Simulation summary

[r2SCAN meta-GGA] Ti6RhC4 (Cmcm): number of 3d electrons per titanium atom in filled states = 2.8, occupied Ti 3d band centre relative to E_F = -2.52 eV, number of 4d electrons per rhodium atom in filled states = 8.3, occupied Rh 4d band centre relative to E_F = -3.12 eV, number of 2p electrons per carbon atom in filled states = 3.4, occupied C 2p band centre relative to E_F = -3.10 eV
[r2SCAN meta-GGA] SrCa2Zn (Cmcm): m(Zn) = 0.15 Bohr magnetons
[HSE06 hybrid DFT] Ca2NiO3Br (P4/nmm): calculated bandgap = 0.00 eV
[r2SCAN+rVV10] Cs2PdCl6 (Fm-3m): ⟨V_Bader⟩(Cs) = 34.5 Å3, ⟨V_Bader⟩(Pd) = 12.6 Å3, ⟨V_Bader⟩(Cl) = 29.2 Å3
[r2SCAN+U] CCOC (I4/mmm): number of 3d electrons per copper atom in filled states = 9.2, occupied Cu 3d band center relative to the valence band maximum = -3.65 eV, number of 2p electrons per oxygen atom in filled states = 5.3, occupied O 2p band center relative to the valence band maximum = -2.76 eV, number of 3p electrons per chlorine atom in filled states = 5.7, occupied Cl 3p band center relative to the valence band maximum = -3.29 eV
[r2SCAN with spin–orbit coupling] BaYAgSe2S (Cmcm): bandgap (r2SCAN, SOC included) = 1.64 eV
[r2SCAN meta-GGA] Na3NdY2S6 (C2/m): volume per atom = 23.3 Å3/atom
[r2SCAN+rVV10 shifted to the HSE06 gap] ordered Rb0.5Na2.5P (Immm): refractive index along the a axis at 589 nm = 2.73, n (E ∥ b, λ = 589 nm) = 2.61, index of refraction for c-polarized light (589 nm) = 3.12